Simulation summary

| Formula | Space group | System | Functional | Remark | Result |
|---|---|---|---|---|---|
| MoP3TaW | P3m1 | under uniaxial strain of +3% in the [0001] direction | LDA | - | energy relative to the unstrained cell 14.29 meV/atom; uniaxial stress, positive in tension 10.62 GPa |
| In4O4SeS | P-6m2 | +0.5% biaxial strain in the (0001) plane | SevenNet-0 (machine-learned potential) | - | energy relative to the unstrained cell 0.402 meV/atom; mean in-plane stress, positive in tension 0.811 GPa |
| Fe3Ni4Pt | R-3m | (0001) biaxial strain, ε_∥ = +2.25%, ε_⊥ = 0 | EAM (force field) | - | energy relative to the unstrained cell 13.42 meV/atom; mean in-plane stress, positive in tension 7.861 GPa |
| ordered W0.25Mo0.75N | P63mc | (0001) biaxial strain, ε_∥ = +2%, ε_⊥ = 0 | r2SCAN | doubtful | energy relative to the unstrained cell 18.05 meV/atom |
| CdPb3Te4 | Pm-3m | +1.6% biaxial strain in the (001) plane | GFN1-xTB (tight binding) | - | energy relative to the unstrained cell 11.55 meV/atom; mean in-plane stress, positive in tension 3.638 GPa |
| wurtzite BeTe | - | (0001) plane strained biaxially by -2.25% | vdW-DF-C09 | - | energy relative to the unstrained cell 10.41 meV/atom; mean in-plane stress, positive in tension -2.443 GPa |
| BiSbAs2O10 | P-1 | +1% biaxial strain in the (100) plane | WC | - | energy relative to the unstrained cell 0.946 meV/atom; mean in-plane stress, positive in tension 1.057 GPa |
| Sc3InN4 | R-3m | -4.5% uniaxial strain along [0001], other dimensions held | PBEsol | doubtful | energy relative to the unstrained cell 30.41 meV/atom |